Formula  System  Theory  Remark  Result
Si3N4 (amorphous, surface F: 4.3 nm⁻², surface NH: 4.3 nm⁻²)  etch step (*N)2SiF2 + COF2(g) → (*N)SiF3 + *N(COF) (COF2 breaking the Si-N back bond; once the site has reacted with 1 HF), reacting Si: initial d(Si-F) = 1.58, 1.58 Å, d(Si-N) = 1.72, 1.74 Å, 1.72 Å bond broken, 1.16 nm² supercell  HSE06-D3(BJ)//r2SCAN+rVV10  not checked against measurements; one patch of a glass that a learned potential made; one site of one small amorphous model; the surface is metastable, as it has a lower form  E_ads of the reactant (negative if bound) -0.40 eV; reaction energy at the most favourable site found (product relative to separated reactants) -1.46 eV
Si0.5Ge0.5(100)-(2×1), with one Cl on each dimer atom  etch step (*Ge)(*Si)SiCl2 + HCl(g) → (*Ge)SiCl3 + *SiH (HCl breaking the Si-Si back bond; once the site has reacted with 1 Cl2), 1.22 nm² cell  HSE06-D3(BJ)//r2SCAN+rVV10 with a CCSD(T) cluster correction  not checked against measurements; includes the strain of a crowded layer; one random arrangement of the alloy  reactant adsorption energy before reaction (negative means binding) -0.17 eV; reaction energy ΔEr from the isolated reactants to the product -1.10 eV
amorphous SiO2 with 4.1 F per nm²  etch step (*O)2SiF2 + CF4(g) → (*O)SiF3 + *OCF3 (CF4 breaking the Si-O back bond), at the Si that starts bonded to F at 1.56, F at 1.58, O at 1.60 and O at 1.61 Å, whose 1.61 Å bond breaks, 1.45 nm² cell  rev-vdW-DF2//r2SCAN+rVV10  not checked against measurements; one patch of a glass that a learned potential made; one site of one small amorphous model; the surface is metastable, as it has a lower form  E_ads of the reactant (negative if bound) -0.25 eV; energy of the product state with respect to the non-interacting reactants 0.16 eV
amorphous HfO2 with 6.7 F per nm²  ligand transfer F* + HCOOH → HCOO* + HF, which hands HCOO to a top Hf atom (originally bonded to 5 F and 1 O), 1.19 nm² cell  HSE06-D3(BJ)//r2SCAN+rVV10  not checked against measurements; one patch of a glass that a learned potential made; the surface is metastable, as it has a lower form  reactant adsorption energy before reaction (negative means binding) -1.44 eV; reaction energy at infinite separation of both reactants and products -0.15 eV; ΔE from separated reactants to adsorbed products, prior to desorption -0.71 eV; desorption energy of the volatile product 0.56 eV; ΔE (separated reactants → separated products, most stable surface structure found) -0.22 eV
H-terminated Si(100)-(2×1), one H per dimer atom  etch step Cl2(g) → Cl (on a further Si) + Cl (on the site's own Si and its neighbour Si), with the surface's Si-Si parted (the first reaction of Cl2 near the Si-H end group's bond of (*Si)2(*SiH)SiH), cell area 1.18 nm²  r2SCAN+rVV10  not checked against measurements  reactant adsorption energy before reaction (negative means binding) -0.26 eV; reaction energy ΔEr from the isolated reactants to the product -1.63 eV
fluorinated wurtzite ZnO (10-10) surface with an F coverage of 11.9 nm⁻²  ligand transfer F* + NbCl5 → Cl* + NbFCl4, which hands Cl to a top Zn atom (originally bonded to 4 F and 1 O), cell area 1.34 nm²  RPBE//r2SCAN+rVV10  not checked against measurements; a ligand has nearly transferred in the adsorbed state; the surface is metastable, as it has a lower form  reactant adsorption energy before reaction (negative means binding) 0.10 eV
otherwise H-covered Si(001)-2×1  reaction SiH2Cl2(g) → SiH2Cl* + Cl* (dissociative adsorption; SiH2Cl goes to the C atom and Cl to the Si atom) at the two atoms of one dimer (bare Si and bare C), 2.36 nm² cell  HSE06-D3(BJ)//r2SCAN+rVV10  not checked against measurements  reactant adsorption energy (negative if bound) -0.60 eV; overall reaction energy, from the separated reactants to the product -2.59 eV
hydroxylated α-Al2O3(0001), with 15.3 bridging OH per nm²  reaction O-H* + SiH(NMe2)3 → O-SiH(NMe2)2* + HNMe2 (first ligand exchange), 1.37 nm² cell  HSE06-D3(BJ)//r2SCAN+rVV10  not checked against measurements; a more strongly bound state lies off this path  reactant adsorption energy (negative if bound) -0.81 eV